DFT results

Calculations on a film of orthorhombic ZrSi (010) on tetragonal CuAl2 (101) with r2SCAN+rVV10 yield an ideal work of separation (W_sep) of 2.61 J m⁻², a closest atomic contact across the interface of 2.32 angstrom and a contact potential difference Φ(film) − Φ(substrate) of -0.14 eV.